DFT results

PBEsol predicts that HfSiC2 (space group P3m1) has a volume of 13 Å³/atom. r2SCAN gives VRuCoAl (space group P4mm) (on the lattice of VRuCoGa) a longitudinal speed of sound in a polycrystal of 6.860 km/s, a transverse speed of sound in a polycrystal of 3.915 km/s and an elastic Debye temperature of 555.4 K. r2SCAN predicts that Sn3Si3N8 (space group C2) (+1% uniaxial strain along [001]) has an electron effective mass of 0.27 m_e. B1WC gives Li₄HF₃ (space group Pm3̄m) a calculated band gap of 8.4 eV.